At the r²SCAN level, an O atom (bonded to 1 In, 1 Ga and 2 Zn; 3.36 Å from the defect) at an O vacancy (charge 0; the missing O was bonded to 2 Ga and 1 Zn; nearest metals Ga at 2.3 Å, Zn at 2.7 Å, Ga at 3.1 Å, Ga at 3.2 Å and Zn at 3.5 Å) in amorphous InGaZnO4 (remark: such values missed their lab check; a learned potential made the glass; includes a lasting rearrangement of the glass) shows an oxygen-17 quadrupolar coupling C_Q of -1.95 MHz and an asymmetry ηQ of the quadrupole coupling tensor of 0.65.